TiNbMo2 (space group P2/m) was studied in MACE-MPA-0 (machine-learned potential) (remark: without LO-TO splitting), where its highest-frequency Γ mode without LO–TO splitting equals 259 cm-1.
Within revPBE, hcp Ag (space group P63/mmc) (+2% uniaxial strain along [1-100]) (remark: without LO-TO splitting) is found to have a highest-frequency Γ mode without LO–TO splitting of 169 cm-1.
NbCo2Al (space group P4/mmm) was studied in PBEsol (remark: without LO-TO splitting), where its highest-frequency Γ mode without LO–TO splitting equals 350 cm-1.
Within PBEsol, rhombohedral Bi (P = 4 GPa) (remark: without LO-TO splitting) is found to have a highest-frequency Γ mode without LO–TO splitting of 94 cm-1. Measurements on Bi (rhombohedral, R-3m) at ambient pressure find a highest zone-centre phonon of 100 cm⁻¹ (inelastic neutron scattering).